Simulation summary

Within r²SCAN+rVV10, Sr₂CaS₃ (space group P3̄m1) is found to have a sulfur 3p occupation number per atom of 5.5 and a band center ε_3p − E_VBM of occupied S states of -1.22 eV.
Within r2SCAN, Ca₂AlSi₂ (space group P4/mbm) is found to have a Bader partial charge averaged over Ca sites of 1.31 e, a Bader partial charge averaged over Al sites of 0.60 e and a Bader partial charge averaged over Si sites of -1.61 e.